r²SCAN gives intermetallic LaYPt2Ga2 [P-3m1, No. 164] a V_zz(La) of -7.63 ×10²¹ V/m², a La-site field-gradient asymmetry parameter of 0.00, a magnitude of C_Q(La) of 38.0 MHz, a La NQR frequency ν_NQR (highest line) of 8.14 MHz, a V_zz(Y) of -0.31 ×10²¹ V/m² and an Y-site field-gradient asymmetry parameter of 0.00.
r2SCAN+rVV10 predicts that Ba7PS5 [Cmcm, No. 63] has a V_zz(P) of -3.52 ×10²¹ V/m² and a P-site field-gradient asymmetry parameter of 0.71.
r²SCAN predicts that intermetallic Ag6Au5Ga [Immm, No. 71] has a V_zz(Ga) of 2.26 ×10²¹ V/m², a Ga-site field-gradient asymmetry parameter of 0.14, a magnitude of C_Q(Ga) of 9.33 MHz and a Ga NQR frequency ν_NQR (highest line) of 4.68 MHz.
r²SCAN gives strontium cobalt nitride (Sr2CoN2) [C2/m, No. 12] a V_zz(Co) of -2.70 ×10²¹ V/m², a Co-site field-gradient asymmetry parameter of 0.48, a magnitude of C_Q(Co) of 27.5 MHz and a Co NQR frequency ν_NQR (highest line) of 5.74 MHz.
r²SCAN gives intermetallic Fe2Pd9Au [P4/mmm, No. 123] a V_zz(Fe) of -0.61 ×10²¹ V/m² and a Fe-site field-gradient asymmetry parameter of 0.00.
r²SCAN predicts that intermetallic SrCa2Pt9 [R-3m, No. 166] has a V_zz(Sr) of 8.12 ×10²¹ V/m², a Sr-site field-gradient asymmetry parameter of 0.00, a magnitude of C_Q(Sr) of 59.9 MHz, a Sr NQR frequency ν_NQR (highest line) of 9.98 MHz, a V_zz(Ca) of 0.35 ×10²¹ V/m² and a Ca-site field-gradient asymmetry parameter of 0.00.
r²SCAN gives gallium tin oxide (GaSnO2) [R-3m, No. 166] a V_zz(Ga) of 3.72 ×10²¹ V/m², a Ga-site field-gradient asymmetry parameter of 0.00, a magnitude of C_Q(Ga) of 15.4 MHz, a Ga NQR frequency ν_NQR (highest line) of 7.69 MHz, a V_zz(Sn) of 18.9 ×10²¹ V/m² and a Sn-site field-gradient asymmetry parameter of 0.00.
r²SCAN predicts that cesium gallium tin fluoride (CsGaSn2F8) [P-1, No. 2] has a V_zz(Cs) of 11.0 ×10²¹ V/m², a Cs-site field-gradient asymmetry parameter of 0.79, a magnitude of C_Q(Cs) of 0.910 MHz, a Cs NQR frequency ν_NQR (highest line) of 0.182 MHz, a V_zz(Ga) of 3.29 ×10²¹ V/m² and a Ga-site field-gradient asymmetry parameter of 0.33.
r²SCAN predicts that intermetallic YAu2Al [R-3m, No. 166] has a V_zz(Y) of -1.35 ×10²¹ V/m², an Y-site field-gradient asymmetry parameter of 0.00, a V_zz(Al) of 2.85 ×10²¹ V/m², an Al-site field-gradient asymmetry parameter of 0.00, a magnitude of C_Q(Al) of 10.1 MHz and an Al NQR frequency ν_NQR (highest line) of 3.03 MHz.
r2SCAN+U predicts that calcium chromium hafnium oxide (CaCr2HfO6) [R3, No. 146] has a V_zz(Ca) of 4.00 ×10²¹ V/m², a Ca-site field-gradient asymmetry parameter of 0.00, a magnitude of C_Q(Ca) of 3.94 MHz, a Ca NQR frequency ν_NQR (highest line) of 0.845 MHz, a V_zz(Hf) of 23.4 ×10²¹ V/m² and a Hf-site field-gradient asymmetry parameter of 0.00.
r²SCAN predicts that intermetallic ScMgPt [Pnma, No. 62] has a V_zz(Sc) of 1.46 ×10²¹ V/m², a Sc-site field-gradient asymmetry parameter of 0.21, a magnitude of C_Q(Sc) of 7.78 MHz, a Sc NQR frequency ν_NQR (highest line) of 1.66 MHz, a V_zz(Mg) of -1.14 ×10²¹ V/m² and a Mg-site field-gradient asymmetry parameter of 0.23.
r²SCAN gives Ca7SiN6 [Pbcn, No. 60] a V_zz(Si) of -0.36 ×10²¹ V/m² and a Si-site field-gradient asymmetry parameter of 1.
r2SCAN+rVV10 gives RbTlSb [C2/m] a V_zz(Sb) of 29.2 ×10²¹ V/m², a Sb-site field-gradient asymmetry parameter of 0.50, a magnitude of C_Q(Sb) of 383 MHz and a Sb NQR frequency ν_NQR (highest line) of 110 MHz.
r2SCAN+rVV10 gives C4H13GaN2 [P-1, No. 2] a V_zz(Ga) of -17.4 ×10²¹ V/m², a Ga-site field-gradient asymmetry parameter of 0.59, a magnitude of C_Q(Ga) of 72.0 MHz and a Ga NQR frequency ν_NQR (highest line) of 38.0 MHz.
r²SCAN predicts that Cm4SiS3 [I4/mmm, No. 139] has a V_zz(Si) of -0.84 ×10²¹ V/m² and a Si-site field-gradient asymmetry parameter of 0.27.
r2SCAN+rVV10 predicts that CaSnSe2F [P4/nmm, No. 129] has a V_zz(F) of 0.69 ×10²¹ V/m² and a F-site field-gradient asymmetry parameter of 0.00.
r2SCAN+U predicts that FrCr(CO3)2 [R-3, No. 148] has a V_zz(C) of 2.97 ×10²¹ V/m², a C-site field-gradient asymmetry parameter of 0.00, a V_zz(O) of 12.7 ×10²¹ V/m², an O-site field-gradient asymmetry parameter of 0.97, a magnitude of C_Q(O) of 7.84 MHz and an O NQR frequency ν_NQR (highest line) of 2.08 MHz.
r2SCAN+rVV10 predicts that rubidium thallium cadmium bromide (RbTlCdBr6) [P312, No. 149] has a V_zz(Cd) of -0.104 ×10²¹ V/m², a Cd-site field-gradient asymmetry parameter of 0.00, a V_zz(Br) of 23.4 ×10²¹ V/m², a Br-site field-gradient asymmetry parameter of 0.99, a magnitude of C_Q(Br) of 174 MHz and a Br NQR frequency ν_NQR (highest line) of 101 MHz.
r2SCAN+rVV10 gives KNa2Ag3Cl6 [C2/m] a V_zz(K) of 0.58 ×10²¹ V/m², a K-site field-gradient asymmetry parameter of 0.69, a magnitude of C_Q(K) of 0.839 MHz, a K NQR frequency ν_NQR (highest line) of 0.452 MHz, a V_zz(Na) of 0.095 ×10²¹ V/m² and a Na-site field-gradient asymmetry parameter of 0.44.
r²SCAN gives YVSn [P4/nmm] a V_zz(Y) of -1.55 ×10²¹ V/m², an Y-site field-gradient asymmetry parameter of 0.00, a V_zz(V) of -1.70 ×10²¹ V/m², a V-site field-gradient asymmetry parameter of 0.00, a magnitude of C_Q(V) of 2.13 MHz and a V NQR frequency ν_NQR (highest line) of 0.457 MHz.
r²SCAN predicts that ytterbium beryllium fluoride (YbBeF4) [P2_1/c, No. 14] has a V_zz(Be) of -0.077 ×10²¹ V/m², a Be-site field-gradient asymmetry parameter of 0.97, a magnitude of C_Q(Be) of 0.099 MHz and a Be NQR frequency ν_NQR (highest line) of 0.057 MHz.
r²SCAN predicts that AcIO4 [P2_1/c, No. 14] has a V_zz(Ac) of 28.1 ×10²¹ V/m², an Ac-site field-gradient asymmetry parameter of 0.99, a V_zz(I) of -47.3 ×10²¹ V/m², an I-site field-gradient asymmetry parameter of 0.19, a magnitude of C_Q(I) of 786 MHz and an I NQR frequency ν_NQR (highest line) of 234 MHz.
r2SCAN+rVV10 predicts that La6CuTe5 [C2/m] has a V_zz(Cu) of -2.31 ×10²¹ V/m², a Cu-site field-gradient asymmetry parameter of 0.18, a magnitude of C_Q(Cu) of 12.3 MHz and a Cu NQR frequency ν_NQR (highest line) of 6.18 MHz.
r2SCAN+rVV10 gives uranium tin selenide (USn2Se4) [Pbam, No. 55] a V_zz(Sn) of -6.87 ×10²¹ V/m² and a Sn-site field-gradient asymmetry parameter of 0.00.